First-principles data

crystal	case	functional	remark	result
W-site Zn in amorphous W₄N	mean value over the sites sampled	PBEsol on r2SCAN geometries	not checked against measurements; a learned potential made the glass; only 2 sites gave a value; sites were chosen for an easy hop of the host's atom	binding energy to a neighboring W vacancy (positive = attractive) 0.08 eV; Em into a neighbouring V_W 0.31 eV; vacancy-hop activation energy relative to W self-diffusion (migration barrier difference minus binding energy) -0.60 eV
W-site Ag in amorphous WN	mean value over the sites sampled	PBEsol on r2SCAN geometries	not checked against measurements; a learned potential made the glass; only 2 sites gave a value; sites were chosen for an easy hop of the host's atom	binding energy to a neighboring W vacancy (positive = attractive) 0.19 eV
W-site B in amorphous W₂C	mean value over the sites sampled	PBEsol on r2SCAN geometries	not checked against measurements; a learned potential made the glass; some hops differ from the host atom's; only 1 site gave a value; sites were chosen for an easy hop of the host's atom	binding energy to a neighboring W vacancy (positive = attractive) -1.29 eV; vacancy-hop activation energy relative to W self-diffusion (migration barrier difference minus binding energy) 1.70 eV
W-site Nb in amorphous W₆₄B₂₀N₁₆	mean value over the sites sampled	RPBE on r2SCAN geometries	not checked against measurements; a learned potential made the glass; sites were chosen for an easy hop of the host's atom	binding energy to a neighboring W vacancy (positive = attractive) 0.43 eV; Em into a neighbouring V_W 0.47 eV; vacancy-hop activation energy relative to W self-diffusion (migration barrier difference minus binding energy) -0.72 eV